DFT results

Compound & System & Functional & Remark & Result \\
\hline
conversion of adsorbed N₂O to adsorbed N₂ plus adsorbed oxygen on Rh(111) covered beforehand by 1.3 hfac per nm² & 1.57 nm² cell, hfac: hexafluoroacetylacetonate & r2SCAN+rVV10//rev-vdW-DF2 & the same calculation in rev-vdW-DF2 missed its lab check on clean surfaces' barriers; the slab's lower magnetic state isn't used & energy barrier for the surface reaction from the adsorbed initial state 0.13 eV; activation barrier for the back reaction starting from separately adsorbed products 2.96 eV; apparent activation energy relative to the gas-phase reactant -0.55 eV \\
HCOOH(a) → HCO(a) + OH(a) on Mo(110) precovered with 4.5 × 10¹⁴ N(CH₃)₂/cm² & A = 1.12 nm² & r2SCAN+rVV10//rev-vdW-DF2 & the same calculation in rev-vdW-DF2 missed its lab check on clean surfaces' barriers; the layer rearranges into a higher form than its reference, and a lower one may exist & energy barrier for the surface reaction from the adsorbed initial state 0.46 eV; activation barrier for the back reaction starting from separately adsorbed products 2.12 eV; coverage-induced shift of the transition-state energy from its clean-surface value, both relative to the gas phase 0.91 eV \\